Sn₆Au₂Mn(100) slab in Immm, 9.0 Å thick film / r²SCAN / surface energy per unit area: 0.61 J/m^2